Relaxed structures from a DFT study of Co on Mo's site beside a vacancy of Te in free-standing monolayer 2H-MoTe2

They can include metastable forms and reference structures, such as a clean host or a free molecule. Learned potentials proposed many of the starting structures, and made any amorphous part.

A slab (CoMo35Te71, charge +2, net moment 1 μB), relaxed in r2SCAN+rVV10:
107
Lattice="21.2375 0 0 -10.6187 18.3922 0 0 0 20" pbc="T T F"
Te 3.568 2.02 8.098
Te 17.638 2.042 8.083
Te -1.774 5.106 8.085
Te 1.765 5.116 8.115
Te 7.096 2.045 8.185
Te 10.608 2.048 8.193
Te 14.143 2.057 8.223
Te 8.839 5.118 8.199
Te 12.369 5.124 8.202
Te 15.919 5.134 8.21
Te -3.55 8.167 8.207
Te 3.55 8.193 8.184
Te 7.077 8.184 8.191
Te 10.603 8.188 8.198
Te 14.139 8.188 8.189
Te -5.306 11.235 8.206
Te -1.762 11.228 8.193
Te 1.773 11.241 8.193
Te 12.383 11.243 8.199
Te 5.316 11.252 8.207
Te 8.845 11.256 8.199
Te -7.058 14.283 8.177
Te -3.528 14.295 8.199
Te 0.004 14.3 8.205
Te 3.548 14.312 8.209
Te 7.091 14.329 8.184
Te 10.629 14.326 8.218
Te -8.849 17.367 8.191
Te -5.317 17.369 8.236
Te -1.769 17.37 8.2
Te 1.767 17.378 8.204
Te 5.298 17.37 8.178
Te 5.281 5.1 8.257
Te 0.01 8.125 8.261
Te 8.894 17.485 8.308
Mo 7.092 0.024 9.999
Mo 10.614 0.011 9.999
Mo 3.502 0.063 9.999
Mo 17.569 0.139 9.999
Te -0.03 1.897 10.001
Mo 5.306 2.979 9.999
Mo 8.845 3.069 9.999
Mo 12.359 3.075 9.999
Mo 15.96 3.085 10
Mo 2.149 3.259 10
Mo 19.027 3.31 10
Mo -0.028 5.971 10
Mo -3.497 6.092 10
Mo 10.605 6.148 9.998
Mo 3.45 6.172 10
Mo 7.083 6.153 9.999
Mo 14.152 6.151 9.999
Mo -1.79 9.192 9.999
Mo 1.812 9.206 9.999
Mo 5.315 9.196 9.998
Mo 8.836 9.211 9.998
Mo 12.378 9.198 9.998
Mo 15.905 9.186 9.998
Mo 0.003 12.247 9.999
Mo -3.524 12.252 9.998
Mo 3.537 12.265 9.998
Mo 7.085 12.294 9.998
Mo 10.62 12.266 9.997
Mo 14.155 12.263 9.997
Mo -8.778 15.337 9.998
Mo -5.314 15.289 9.998
Mo -1.769 15.327 9.998
Mo 1.772 15.334 9.999
Mo 5.336 15.349 9.998
Mo 8.828 15.352 9.998
Co 10.764 17.836 9.999
Mo 3.558 18.382 9.999
Te 5.282 5.1 11.741
Te 0.01 8.126 11.738
Te 8.894 17.483 11.689
Te 7.097 2.044 11.813
Te 10.607 2.048 11.805
Te 14.143 2.057 11.776
Te 8.839 5.119 11.798
Te 12.368 5.124 11.796
Te 15.918 5.134 11.789
Te -3.551 8.168 11.791
Te 3.55 8.194 11.814
Te 7.078 8.185 11.806
Te 10.603 8.189 11.797
Te 14.138 8.189 11.807
Te -5.306 11.235 11.789
Te -1.763 11.228 11.804
Te 1.773 11.242 11.804
Te 12.383 11.243 11.796
Te 5.316 11.253 11.789
Te 8.845 11.256 11.796
Te -7.059 14.282 11.818
Te -3.529 14.295 11.797
Te 0.004 14.301 11.792
Te 3.548 14.312 11.788
Te 7.092 14.329 11.811
Te 10.63 14.325 11.776
Te -8.848 17.366 11.806
Te -5.317 17.368 11.761
Te -1.77 17.37 11.797
Te 1.766 17.377 11.794
Te 5.298 17.37 11.82
Te 3.569 2.02 11.901
Te 17.637 2.041 11.917
Te -1.775 5.106 11.915
Te 1.766 5.117 11.885

A slab (CoMo35Te71, charge +2, net moment 1 μB), relaxed in r2SCAN+rVV10:
107
Lattice="21.2375 0 0 -10.6187 18.3922 0 0 0 20" pbc="T T F"
Te -1.785 5.128 8.138
Te -8.85 17.332 8.132
Te 3.536 2.085 8.163
Te 7.078 2.062 8.219
Te 10.614 2.057 8.239
Te 14.153 2.062 8.221
Te 17.683 2.072 8.152
Te 1.784 5.12 8.159
Te 8.847 5.117 8.245
Te 12.388 5.117 8.246
Te -3.548 8.17 8.238
Te 3.55 8.175 8.235
Te 7.084 8.172 8.241
Te 14.153 8.173 8.237
Te -5.31 11.23 8.247
Te -1.769 11.236 8.23
Te 1.773 11.238 8.232
Te 5.315 11.235 8.246
Te 8.848 11.226 8.236
Te 12.39 11.221 8.232
Te -7.069 14.279 8.196
Te -3.538 14.303 8.222
Te 0.001 14.307 8.237
Te 3.545 14.306 8.229
Te 7.081 14.293 8.203
Te 10.623 14.266 8.193
Te -5.32 17.381 8.218
Te -1.773 17.381 8.226
Te 1.77 17.383 8.227
Te 5.309 17.375 8.196
Te 8.874 17.362 8.187
Te 5.299 5.113 8.262
Te 15.934 5.118 8.253
Te 0.001 8.152 8.267
Te 10.617 8.17 8.251
Te -0.011 1.91 8.489
Co 10.687 18.077 9.789
Mo 3.466 0.049 9.961
Mo 7.067 0.027 10.013
Mo 10.616 0.01 10.027
Mo 14.179 0.02 10.011
Mo 17.702 0.062 9.964
Mo 5.287 3.034 10.028
Mo 15.947 3.049 10.022
Mo 8.834 3.07 10.037
Mo 12.394 3.068 10.036
Mo 1.819 3.152 9.964
Mo 19.389 3.181 9.956
Mo -0.006 6.015 10.006
Mo -3.482 6.11 10.034
Mo 3.486 6.126 10.038
Mo 7.081 6.139 10.046
Mo 10.617 6.127 10.047
Mo 14.16 6.142 10.044
Mo -1.791 9.194 10.033
Mo 1.794 9.195 10.034
Mo 5.317 9.183 10.042
Mo 8.846 9.196 10.045
Mo 12.392 9.194 10.044
Mo 15.918 9.179 10.041
Mo -3.535 12.266 10.03
Mo 0.001 12.253 10.03
Mo 3.541 12.266 10.031
Mo 7.095 12.275 10.03
Mo 10.624 12.257 10.023
Mo 14.142 12.268 10.027
Mo -8.847 15.336 9.975
Mo -5.331 15.322 10.005
Mo -1.781 15.338 10.023
Mo 1.78 15.339 10.023
Mo 5.338 15.34 10.008
Mo 8.868 15.327 9.983
Te 8.989 17.51 11.636
Te -8.975 17.469 11.677
Te 7.065 2.043 11.834
Te 10.616 2.046 11.829
Te 14.171 2.045 11.825
Te 3.462 2.054 11.806
Te 17.761 2.059 11.809
Te 5.29 5.1 11.812
Te 8.845 5.107 11.844
Te 12.393 5.107 11.841
Te 15.947 5.102 11.813
Te 0.002 8.126 11.784
Te -3.537 8.162 11.833
Te 3.539 8.171 11.84
Te 10.618 8.174 11.842
Te -5.314 11.246 11.821
Te -1.77 11.239 11.832
Te 1.772 11.241 11.832
Te 5.318 11.249 11.824
Te 8.854 11.248 11.834
Te 12.386 11.244 11.835
Te -7.1 14.328 11.81
Te -3.554 14.32 11.816
Te 0 14.314 11.814
Te 3.559 14.323 11.814
Te 7.11 14.338 11.812
Te 10.628 14.324 11.797
Te -5.365 17.397 11.766
Te -1.786 17.382 11.817
Te 1.785 17.385 11.814
Te 5.349 17.394 11.789
Te -1.735 5.069 11.868
Te 1.737 5.073 11.851
Te 7.081 8.175 11.85
Te 14.156 8.175 11.851

A slab (CoMo35Te71, charge +2, net moment 1 μB), relaxed in r2SCAN+rVV10:
107
Lattice="21.2375 0 0 -10.6187 18.3922 0 0 0 20" pbc="T T F"
Te 14.054 1.944 8.117
Te 3.516 2.096 8.119
Te 1.809 5.155 8.105
Te -3.497 8.292 8.12
Te 5.187 17.267 8.148
Te 17.615 1.833 8.174
Te 10.597 2.043 8.202
Te 7.057 2.072 8.219
Te 5.344 5.129 8.195
Te 8.894 5.119 8.201
Te 12.475 5.08 8.209
Te -1.626 5.2 8.176
Te 14.232 8.121 8.21
Te 0.025 8.242 8.201
Te 3.572 8.175 8.23
Te 7.125 8.177 8.197
Te 10.679 8.155 8.204
Te 5.326 11.226 8.19
Te 8.878 11.226 8.208
Te 12.411 11.222 8.199
Te -5.316 11.261 8.213
Te -1.767 11.299 8.198
Te 1.774 11.254 8.193
Te -7.115 14.337 8.195
Te -3.581 14.341 8.206
Te -0.039 14.316 8.19
Te 3.505 14.263 8.203
Te 7.068 14.277 8.211
Te 10.623 14.304 8.189
Te 1.702 17.333 8.207
Te -5.363 17.412 8.196
Te -1.819 17.387 8.198
Te 8.796 17.358 8.214
Te 16.153 4.979 8.312
Te -8.956 17.489 8.277
Mo 7.029 0.015 9.999
Mo 10.57 0.001 9.999
Mo 3.545 0.15 9.999
Te -0.274 2.129 9.999
Mo 15.756 2.757 9.999
Mo 12.406 3.024 9.999
Mo 5.256 3.107 10
Mo 8.851 3.081 9.999
Mo 2.022 3.273 10.001
Mo 18.23 3.751 9.998
Mo 3.554 6.082 10
Mo 7.111 6.136 9.999
Mo 10.687 6.109 9.999
Mo 14.268 6.069 9.998
Mo 0.187 6.198 9.999
Mo -3.326 6.398 9.999
Mo -5.256 9.19 9.999
Mo 1.78 9.23 9.999
Mo 5.361 9.203 9.999
Mo 8.901 9.176 9.999
Mo 12.452 9.173 9.999
Mo -1.775 9.258 9.999
Mo 3.549 12.231 9.999
Mo 7.085 12.236 9.999
Mo -3.547 12.298 9.999
Mo 0.005 12.291 9.999
Mo 10.649 12.264 9.999
Mo 14.142 12.286 9.999
Mo -1.801 15.348 9.999
Mo 1.727 15.294 9.999
Mo 5.267 15.296 9.998
Mo 8.853 15.304 9.998
Mo -5.366 15.37 9.999
Mo 12.36 15.366 9.999
Co 10.493 17.878 9.998
Mo 6.91 18.193 9.998
Mo 3.489 18.347 9.998
Te 16.152 4.979 11.686
Te -8.957 17.489 11.72
Te 17.615 1.833 11.823
Te 10.597 2.043 11.796
Te 7.058 2.072 11.78
Te 5.344 5.129 11.804
Te 8.895 5.119 11.797
Te 12.475 5.08 11.788
Te -1.627 5.2 11.822
Te 14.232 8.121 11.787
Te 0.024 8.242 11.797
Te 3.572 8.176 11.769
Te 7.125 8.177 11.802
Te 10.679 8.155 11.793
Te 5.326 11.226 11.808
Te 8.878 11.226 11.789
Te 12.411 11.222 11.798
Te -5.316 11.261 11.784
Te -1.767 11.299 11.799
Te 1.774 11.255 11.805
Te -7.115 14.337 11.802
Te -3.581 14.341 11.792
Te -0.039 14.316 11.808
Te 3.505 14.263 11.794
Te 7.068 14.277 11.786
Te 10.623 14.304 11.808
Te 1.702 17.333 11.791
Te 5.187 17.267 11.849
Te -5.363 17.411 11.802
Te -1.819 17.386 11.8
Te 8.796 17.358 11.783
Te 14.054 1.944 11.88
Te 3.517 2.095 11.881
Te 1.808 5.156 11.895
Te -3.497 8.292 11.877

A slab (CoMo35Te71, net moment 3 μB), relaxed in r2SCAN+rVV10:
107
Lattice="21.2375 0 0 -10.6187 18.3922 0 0 0 20" pbc="T T F"
Te 3.594 2.02 8.117
Te 17.64 2.02 8.118
Te -1.776 5.11 8.116
Te 1.773 5.109 8.117
Te 7.101 2.046 8.199
Te 10.618 2.049 8.205
Te 14.134 2.046 8.2
Te 5.289 5.119 8.25
Te 8.848 5.119 8.201
Te 12.387 5.119 8.201
Te -3.546 8.192 8.185
Te 3.543 8.191 8.185
Te 7.081 8.185 8.196
Te 10.617 8.188 8.215
Te 14.154 8.186 8.197
Te -5.306 11.242 8.214
Te -1.766 11.236 8.194
Te 1.763 11.236 8.194
Te 5.303 11.241 8.214
Te 8.846 11.257 8.206
Te 12.389 11.257 8.206
Te -7.065 14.304 8.183
Te -3.535 14.302 8.208
Te -0.001 14.298 8.209
Te 3.532 14.301 8.208
Te 7.062 14.303 8.183
Te 10.617 14.336 8.229
Te -5.279 17.358 8.194
Te -1.762 17.37 8.201
Te 1.76 17.37 8.201
Te 5.275 17.358 8.194
Te 15.945 5.119 8.25
Te -0.002 8.124 8.271
Te -8.844 17.415 8.271
Te 8.84 17.415 8.27
Mo 7.094 0 10
Mo 10.617 0.001 9.999
Mo 14.141 0 10
Mo 3.649 0.07 10.001
Mo 17.585 0.068 10.001
Te -0.001 1.775 10.001
Mo 5.319 3.019 10
Mo 15.916 3.019 10
Mo 8.853 3.075 9.999
Mo 12.382 3.075 9.999
Mo 2.126 3.25 10
Mo 19.109 3.252 10
Mo -0.001 5.977 10
Mo 10.617 6.132 9.999
Mo -3.467 6.178 10
Mo 3.464 6.177 9.999
Mo 7.093 6.155 9.999
Mo 14.142 6.155 10
Mo -1.811 9.208 10
Mo 1.808 9.208 10
Mo 5.308 9.187 9.999
Mo 8.837 9.213 10
Mo 12.398 9.213 10
Mo 15.927 9.187 10
Mo -0.001 12.246 10
Mo -7.075 12.278 10
Mo -3.523 12.259 10
Mo 3.52 12.258 10
Mo 7.072 12.278 10
Mo 10.617 12.27 10
Mo -8.782 15.327 10.001
Mo -5.313 15.32 10
Mo -1.768 15.33 10
Mo 1.765 15.33 10
Mo 5.31 15.319 10
Mo 8.779 15.327 10.001
Co 10.616 17.716 10.002
Te 5.29 5.119 11.749
Te 15.945 5.119 11.749
Te -0.001 8.125 11.729
Te -8.843 17.415 11.732
Te 8.839 17.414 11.733
Te 7.101 2.046 11.8
Te 10.617 2.049 11.794
Te 14.134 2.046 11.8
Te 8.848 5.119 11.798
Te 12.386 5.119 11.798
Te -3.545 8.192 11.815
Te 3.543 8.191 11.814
Te 7.08 8.185 11.802
Te 10.617 8.188 11.784
Te 14.154 8.185 11.803
Te -5.306 11.241 11.786
Te -1.766 11.236 11.805
Te 1.763 11.236 11.805
Te 5.303 11.241 11.786
Te 8.846 11.256 11.794
Te 12.389 11.256 11.794
Te -7.064 14.303 11.819
Te -3.534 14.301 11.792
Te -0.002 14.298 11.79
Te 3.531 14.301 11.792
Te 7.061 14.303 11.819
Te 10.617 14.336 11.772
Te -5.278 17.358 11.806
Te -1.762 17.37 11.798
Te 1.759 17.37 11.798
Te 5.275 17.358 11.806
Te 3.595 2.021 11.883
Te 17.64 2.02 11.883
Te -1.776 5.111 11.884
Te 1.773 5.11 11.883

A slab (CoMo35Te71, net moment 1 μB), relaxed in r2SCAN+rVV10:
107
Lattice="21.2375 0 0 -10.6187 18.3922 0 0 0 20" pbc="T T F"
Te 3.599 2.027 8.116
Te 17.64 2.026 8.098
Te -1.77 5.099 8.121
Te 1.776 5.117 8.107
Te 7.104 2.048 8.198
Te 14.121 2.042 8.185
Te 10.616 2.051 8.214
Te 8.849 5.123 8.199
Te 12.386 5.121 8.198
Te -3.544 8.192 8.179
Te 3.542 8.198 8.183
Te 7.081 8.191 8.197
Te 10.619 8.191 8.222
Te 14.156 8.184 8.195
Te -5.309 11.242 8.221
Te -1.768 11.239 8.192
Te 1.76 11.238 8.194
Te 5.302 11.247 8.22
Te 8.845 11.262 8.204
Te 12.387 11.261 8.204
Te -7.071 14.312 8.183
Te -3.539 14.305 8.208
Te -0.005 14.3 8.215
Te 3.527 14.305 8.204
Te 7.056 14.311 8.181
Te 10.61 14.343 8.233
Te -5.278 17.363 8.197
Te -1.765 17.37 8.199
Te 1.753 17.369 8.198
Te 5.277 17.372 8.214
Te 5.29 5.124 8.259
Te 15.954 5.104 8.28
Te -0.005 8.121 8.282
Te -8.85 17.433 8.271
Te 8.85 17.423 8.258
Mo 7.099 0.005 10.001
Mo 14.117 0.019 10
Mo 3.645 0.076 10
Mo 17.617 0.095 10
Te -0.001 1.808 9.999
Mo 5.324 3.015 10
Mo 15.905 2.962 10
Mo 8.848 3.084 10.001
Mo 12.391 3.08 10.001
Mo 19.079 3.231 10
Mo 2.142 3.274 10
Mo 0.004 5.957 10
Mo 10.617 6.128 10.001
Mo -3.434 6.19 10
Mo 3.457 6.188 10.001
Mo 7.101 6.162 10.001
Mo 14.13 6.16 10.001
Mo -1.823 9.216 10.001
Mo 1.812 9.213 10.001
Mo 5.306 9.187 10.001
Mo 8.834 9.222 10.001
Mo 12.406 9.22 10.001
Mo 15.93 9.177 10.001
Mo -0.005 12.243 10.001
Mo -7.084 12.286 10.001
Mo -3.521 12.264 10.001
Mo 3.513 12.267 10.001
Mo 7.077 12.288 10.001
Mo 10.615 12.272 10.001
Mo -8.79 15.341 10
Mo -5.317 15.323 10
Mo -1.775 15.335 10.001
Mo 1.767 15.334 10.001
Mo 5.303 15.314 10
Mo 8.77 15.343 10
Co 10.602 17.751 10
Mo -0.006 18.386 10.001
Te 5.29 5.124 11.743
Te 15.954 5.104 11.721
Te -0.005 8.121 11.719
Te -8.85 17.433 11.728
Te 8.851 17.424 11.742
Te 7.103 2.048 11.803
Te 14.122 2.042 11.816
Te 10.616 2.051 11.787
Te 8.849 5.123 11.803
Te 12.386 5.121 11.803
Te -3.544 8.192 11.823
Te 3.542 8.197 11.819
Te 7.081 8.191 11.805
Te 10.619 8.191 11.78
Te 14.156 8.184 11.807
Te -5.309 11.242 11.78
Te -1.769 11.239 11.81
Te 1.76 11.238 11.808
Te 5.302 11.248 11.782
Te 8.845 11.262 11.797
Te 12.387 11.261 11.797
Te -7.072 14.313 11.817
Te -3.539 14.305 11.794
Te -0.005 14.3 11.787
Te 3.527 14.305 11.797
Te 7.057 14.311 11.82
Te 10.61 14.343 11.767
Te -5.279 17.364 11.804
Te -1.765 17.37 11.803
Te 1.754 17.369 11.803
Te 5.277 17.372 11.787
Te 3.598 2.027 11.885
Te 17.64 2.026 11.902
Te -1.77 5.098 11.88
Te 1.776 5.117 11.894

A slab (CoMo35Te71, net moment 1 μB), relaxed in r2SCAN+rVV10:
107
Lattice="21.2375 0 0 -10.6187 18.3922 0 0 0 20" pbc="T T F"
Te 8.765 17.295 8.127
Te 3.591 2.088 8.163
Te 7.102 2.059 8.243
Te 14.159 2.056 8.24
Te 17.695 2.053 8.189
Te -1.768 5.117 8.19
Te 1.783 5.121 8.187
Te -7.074 14.31 8.22
Te 3.517 14.291 8.243
Te 7.034 14.262 8.211
Te 10.614 14.3 8.231
Te -8.852 17.393 8.225
Te -5.279 17.374 8.202
Te -1.757 17.375 8.242
Te 1.763 17.372 8.246
Te 5.276 17.355 8.222
Te 10.629 2.057 8.263
Te 5.314 5.13 8.277
Te 8.859 5.125 8.265
Te 12.4 5.122 8.272
Te 15.945 5.116 8.283
Te -3.542 8.175 8.27
Te 0 8.157 8.291
Te 3.542 8.18 8.255
Te 7.085 8.184 8.265
Te 10.626 8.183 8.282
Te 14.162 8.182 8.269
Te -5.313 11.243 8.278
Te -1.774 11.236 8.259
Te 1.76 11.235 8.257
Te 5.298 11.226 8.27
Te 8.846 11.237 8.256
Te 12.393 11.247 8.268
Te -3.543 14.307 8.26
Te -0.007 14.3 8.26
Te 0.024 1.832 8.556
Co 10.472 17.937 9.806
Mo 7.089 0.004 10.028
Mo 10.622 0.002 10.047
Mo 14.155 0.012 10.032
Mo 17.691 0.007 9.974
Mo 3.615 0.093 9.971
Mo 15.942 3.038 10.038
Mo -1.805 3.139 9.973
Mo 1.88 3.135 9.969
Mo 5.316 3.055 10.033
Mo 0.008 6.049 10.041
Mo 7.078 12.263 10.05
Mo 10.609 12.271 10.044
Mo -5.334 15.348 10.03
Mo -1.772 15.341 10.046
Mo 1.769 15.329 10.045
Mo 5.3 15.308 10.024
Mo 8.786 15.326 9.987
Mo -8.832 15.351 10.002
Mo 8.856 3.079 10.053
Mo 12.408 3.07 10.056
Mo -3.483 6.124 10.062
Mo 3.494 6.141 10.051
Mo 10.626 6.133 10.068
Mo 14.167 6.146 10.068
Mo 7.095 6.151 10.062
Mo -1.784 9.202 10.062
Mo 1.789 9.2 10.057
Mo 5.308 9.183 10.063
Mo 8.846 9.21 10.066
Mo 12.402 9.208 10.07
Mo 15.925 9.191 10.07
Mo -7.086 12.298 10.056
Mo -3.535 12.265 10.059
Mo -0.007 12.254 10.056
Mo 3.523 12.263 10.054
Te -8.988 17.574 11.605
Te 8.905 17.437 11.69
Te 7.08 2.043 11.834
Te 10.627 2.047 11.842
Te 14.178 2.039 11.845
Te 17.772 2.037 11.804
Te 3.508 2.07 11.835
Te 5.298 5.109 11.82
Te 15.958 5.092 11.83
Te 0.004 8.136 11.817
Te 5.303 11.242 11.843
Te -5.317 11.258 11.849
Te 12.383 11.27 11.85
Te -3.558 14.329 11.83
Te -0.006 14.311 11.839
Te 3.537 14.31 11.84
Te 7.072 14.317 11.833
Te -7.106 14.364 11.841
Te 10.606 14.363 11.792
Te -5.329 17.402 11.815
Te -1.774 17.382 11.84
Te 1.778 17.376 11.837
Te 5.326 17.374 11.797
Te -1.721 5.055 11.872
Te 1.75 5.057 11.86
Te 8.852 5.112 11.86
Te 12.402 5.109 11.859
Te -3.532 8.164 11.86
Te 3.534 8.165 11.86
Te 7.081 8.182 11.865
Te 10.623 8.185 11.857
Te 14.163 8.181 11.873
Te -1.773 11.241 11.86
Te 1.763 11.238 11.855
Te 8.85 11.26 11.854

A slab (CoMo35Te71, charge +1), relaxed in r2SCAN+rVV10:
107
Lattice="21.2375 0 0 -10.6187 18.3922 0 0 0 20" pbc="T T F"
Te 3.62 2.046 8.084
Te 17.677 2.02 8.101
Te -1.765 5.117 8.108
Te 1.779 5.113 8.105
Te 7.124 2.043 8.182
Te 10.634 2.048 8.214
Te 14.143 2.041 8.18
Te 8.86 5.115 8.197
Te 12.398 5.115 8.194
Te -3.548 8.195 8.182
Te 3.542 8.196 8.175
Te 7.084 8.18 8.189
Te 10.624 8.18 8.221
Te 14.158 8.18 8.193
Te -1.776 11.244 8.192
Te 1.758 11.242 8.19
Te 5.3 11.234 8.226
Te 8.847 11.239 8.196
Te -5.32 11.253 8.221
Te 12.386 11.254 8.203
Te -7.103 14.338 8.19
Te -3.555 14.316 8.209
Te -0.007 14.305 8.218
Te 3.526 14.302 8.194
Te 7.053 14.281 8.178
Te 10.598 14.32 8.227
Te -5.303 17.383 8.194
Te -1.765 17.376 8.203
Te 1.771 17.369 8.195
Te 8.843 17.357 8.178
Te 5.291 5.114 8.28
Te 15.96 5.095 8.276
Te 0 8.126 8.286
Te 5.32 17.372 8.253
Te -8.925 17.495 8.311
Mo 7.085 0.019 10.001
Mo 14.131 0.029 10
Mo 3.639 0.134 10
Mo 17.768 0.055 9.999
Te 0.035 1.89 9.998
Mo 5.344 2.968 10
Mo 15.931 2.954 10
Mo 8.856 3.072 10.001
Mo 12.412 3.077 10.001
Mo 2.216 3.272 10
Mo 19.093 3.261 10
Mo 0.007 5.951 10
Mo 10.63 6.117 10.001
Mo -3.437 6.181 10.001
Mo 3.431 6.195 10
Mo 7.116 6.162 10.001
Mo 14.14 6.152 10.001
Mo -1.824 9.217 10.001
Mo 1.823 9.219 10.001
Mo 5.309 9.166 10.001
Mo 8.833 9.208 10.001
Mo 12.407 9.212 10.001
Mo 15.922 9.183 10.001
Mo -0.007 12.243 10.001
Mo -7.098 12.301 10.001
Mo -3.532 12.272 10.001
Mo 3.507 12.271 10.001
Mo 7.091 12.268 10.001
Mo 10.606 12.255 10.001
Mo -5.34 15.347 10
Mo -1.784 15.339 10.001
Mo 1.779 15.336 10.001
Mo 5.309 15.279 10
Mo 8.766 15.34 10
Mo -8.845 15.358 10
Co 10.437 17.838 9.999
Mo 0.011 18.385 10.001
Te 5.291 5.114 11.721
Te 15.96 5.095 11.726
Te 0 8.125 11.715
Te 5.321 17.372 11.747
Te -8.925 17.495 11.688
Te 7.124 2.042 11.819
Te 10.634 2.048 11.788
Te 14.144 2.04 11.821
Te 8.86 5.115 11.805
Te 12.398 5.115 11.808
Te -3.548 8.194 11.82
Te 3.542 8.196 11.826
Te 7.084 8.18 11.812
Te 10.624 8.18 11.781
Te 14.158 8.18 11.809
Te -1.776 11.244 11.809
Te 1.758 11.242 11.811
Te 5.3 11.235 11.775
Te 8.847 11.239 11.805
Te -5.32 11.253 11.78
Te 12.386 11.255 11.798
Te -7.103 14.339 11.811
Te -3.556 14.316 11.792
Te -0.007 14.305 11.783
Te 3.527 14.302 11.807
Te 7.054 14.281 11.823
Te 10.598 14.32 11.774
Te -5.303 17.383 11.807
Te -1.765 17.376 11.798
Te 1.771 17.369 11.806
Te 8.844 17.358 11.821
Te 3.619 2.046 11.916
Te 17.678 2.02 11.899
Te -1.765 5.116 11.892
Te 1.778 5.113 11.896

A slab (CoMo35Te71, charge +1, net moment 4 μB), relaxed in r2SCAN+rVV10:
107
Lattice="21.2375 0 0 -10.6187 18.3922 0 0 0 20" pbc="T T F"
Te 3.599 2.023 8.114
Te 17.635 2.023 8.117
Te -1.78 5.122 8.111
Te 1.776 5.121 8.11
Te 7.104 2.047 8.201
Te 10.618 2.048 8.2
Te 14.131 2.047 8.203
Te 5.294 5.12 8.245
Te 8.85 5.116 8.204
Te 12.385 5.116 8.205
Te 15.94 5.12 8.246
Te -3.55 8.194 8.189
Te 3.546 8.194 8.188
Te 7.082 8.181 8.198
Te 10.617 8.177 8.208
Te 14.152 8.181 8.199
Te -5.309 11.24 8.205
Te -1.768 11.239 8.195
Te 1.764 11.239 8.195
Te 5.305 11.239 8.205
Te 8.847 11.242 8.203
Te 12.387 11.242 8.203
Te -7.075 14.301 8.186
Te -3.539 14.304 8.208
Te -0.002 14.301 8.203
Te 3.536 14.304 8.209
Te 7.072 14.3 8.186
Te 10.617 14.311 8.192
Te -8.843 17.407 8.244
Te -5.279 17.361 8.179
Te -1.762 17.372 8.201
Te 1.76 17.372 8.202
Te 5.275 17.36 8.179
Te 8.837 17.407 8.244
Te -0.002 8.128 8.27
Mo 10.617 0.007 10.001
Mo 3.644 0.058 9.992
Mo 17.588 0.055 9.994
Te -0.001 1.832 9.979
Mo 5.319 3.024 9.999
Mo 15.916 3.026 10.001
Mo 8.86 3.07 10.003
Mo 12.375 3.07 10.003
Mo 2.142 3.269 9.997
Mo 19.093 3.272 10
Mo -0.002 5.976 10
Mo 10.617 6.134 10.004
Mo -3.475 6.173 10.002
Mo 3.47 6.173 10
Mo 7.091 6.15 10.003
Mo 14.143 6.15 10.004
Mo -1.81 9.209 10.001
Mo 1.807 9.209 10
Mo 5.313 9.194 10
Mo 8.846 9.202 10.001
Mo 12.387 9.202 10.001
Mo 15.921 9.194 10.001
Mo -7.079 12.269 9.997
Mo -3.535 12.258 9.998
Mo -0.002 12.254 9.999
Mo 3.531 12.258 9.998
Mo 7.075 12.269 9.997
Mo 10.618 12.277 9.996
Mo -8.831 15.318 9.99
Mo -5.325 15.337 9.994
Mo -1.767 15.331 9.998
Mo 1.764 15.331 9.998
Mo 5.322 15.336 9.995
Mo 8.828 15.317 9.991
Co 10.615 17.703 9.984
Mo -3.535 18.389 9.998
Mo 3.533 18.388 9.999
Te -0.001 8.127 11.731
Te -8.848 17.41 11.731
Te 8.843 17.41 11.733
Te 7.102 2.045 11.799
Te 10.617 2.046 11.804
Te 14.133 2.045 11.8
Te 5.292 5.118 11.756
Te 8.849 5.116 11.802
Te 12.385 5.116 11.803
Te 15.941 5.119 11.759
Te -3.55 8.195 11.814
Te 3.546 8.194 11.813
Te 7.082 8.183 11.804
Te 10.617 8.18 11.796
Te 14.151 8.183 11.805
Te -5.311 11.243 11.792
Te -1.768 11.241 11.803
Te 1.765 11.241 11.803
Te 5.307 11.242 11.792
Te 8.848 11.246 11.792
Te 12.387 11.246 11.792
Te -7.079 14.305 11.801
Te -3.543 14.306 11.786
Te -0.002 14.302 11.794
Te 3.539 14.305 11.786
Te 7.076 14.304 11.802
Te 10.617 14.316 11.793
Te -5.284 17.36 11.811
Te -1.764 17.371 11.797
Te 1.761 17.37 11.797
Te 5.28 17.359 11.813
Te 3.596 2.018 11.878
Te 17.639 2.017 11.878
Te -1.779 5.119 11.89
Te 1.775 5.117 11.888
